Calculated properties

DFT-r2SCAN gives Ba3Al2Se6 [I4/mmm, No. 139] a density of 4.850 g/cm³, an avg. NN distance r_NN of 2.691 Å, a unit cell dimension a of 4.946 Å, a lattice parameter c of 26.31 Å and a first-shell ⟨d⟩ at the Se site of 2.524 Å.